First-principles data

We ran DFT (LDA) on MgIrP (P2_1/c, No. 14) and found that its density of electronic states g(E) within roughly 0.4 eV on either side of the Fermi level is 0.221 states/eV per atom.
We ran vdW-DF3-opt2 on Hf15Te10Br2 (Cm, No. 8) (distant dopant pair) and found that its density of electronic states g(E) within roughly 0.4 eV on either side of the Fermi level is 0.533 states/eV per atom.
When a neutral Al-on-Ti antisite (site 2 of 5) in Ti5Cu3Al2 (P3m1) (40-atom cell) is calculated with hybrid DFT (HSE06), the density of electronic states g(E) within roughly 0.4 eV on either side of the Fermi level is 0.488 states/eV per atom.
When an antimony dopant on a niobium site (Sb_Nb) (next to 3 C) in Nb4Al2CN (P-3m1, No. 164) (with 25% antimony) is calculated with MS2, the density of electronic states g(E) within roughly 0.4 eV on either side of the Fermi level is 0.486 states/eV per atom.
We ran hybrid DFT (HSE06) on a scandium dopant on a calcium site (Sc_Ca) in BaCaLa2Rh (P2/m, No. 10) (on 1 of 6 sublattice sites) and found that its density of electronic states g(E) within roughly 0.4 eV on either side of the Fermi level is 0.788 states/eV per atom.
We ran hybrid DFT (HSE06) on Ti6Ru7Al16 (Fm-3m) and found that its density of electronic states g(E) within roughly 0.4 eV on either side of the Fermi level is 0.556 states/eV per atom.
We ran hybrid DFT (HSE06) on the neutral yttrium self-interstitial (Y_i) in Mg3Y3PdCuGa (P3, No. 143) (27-atom supercell) and found that its density of electronic states g(E) within roughly 0.4 eV on either side of the Fermi level is 0.517 states/eV per atom.
When Cu2InSb (Pmc21) is calculated with DFT-PBEsol, the density of electronic states g(E) within roughly 0.4 eV on either side of the Fermi level is 0.308 states/eV per atom, the isotropic shear modulus μ (Hill approximation) is 28.76 GPa, the isotropic Young's modulus in the Voigt–Reuss–Hill (VRH) scheme is 77.67 GPa, the maximum zone-centre vibrational frequency of the computational cell is 197.3 cm⁻¹, the ν (Hill average) is 0.350 and the isotropic aggregate VP is 3.836 km/s.
We ran DFT (r2SCAN) on Y4As3Sb (Cmmm, No. 65) and found that its density of electronic states g(E) within roughly 0.4 eV on either side of the Fermi level is 0.100 states/eV per atom.
We ran DFT (LDA) on a cadmium dopant on a magnesium site (Cd_Mg) (next to 10 Al and 2 Mg) in Mg3Al13 (Amm2, No. 38) (on 1 of 6 sublattice sites) and found that its density of electronic states g(E) within roughly 0.4 eV on either side of the Fermi level is 0.358 states/eV per atom.
When Sc3UCo6Ge2 (P3m1) is calculated with LDA+SOC, the density of electronic states g(E) within roughly 0.4 eV on either side of the Fermi level is 1.113 states/eV per atom.
We ran mBEEF on NbRhNi2 (Pmmn, No. 59) and found that its density of electronic states g(E) within roughly 0.4 eV on either side of the Fermi level is 0.643 states/eV per atom.
When an iron dopant on a palladium site (Fe_Pd) in A15 V3Pd (with 25% iron) is calculated with DFT (r2SCAN), the density of electronic states g(E) within roughly 0.4 eV on either side of the Fermi level is 1.066 states/eV per atom.
When a tin dopant on a zirconium site (Sn_Zr) (next to 2 C and 4 N) in HfZrCN (P4mm, No. 99) (on 1 of 12 sublattice sites) is calculated with r2SCAN+SOC, the density of electronic states g(E) within roughly 0.4 eV on either side of the Fermi level is 0.225 states/eV per atom.
We ran DFT (r2SCAN) on neutral gold on the nickel site (Au_Ni) in Ni2AuGa (P4/mmm, No. 123) (32-atom supercell) and found that its density of electronic states g(E) within roughly 0.4 eV on either side of the Fermi level is 0.389 states/eV per atom.
We ran DFT-PBEsol on a neutral N vacancy (next to 6 Ta) in Ta5Nb3C2N2 (P3m1) (48-atom cell) and found that its density of electronic states g(E) within roughly 0.4 eV on either side of the Fermi level is 0.462 states/eV per atom.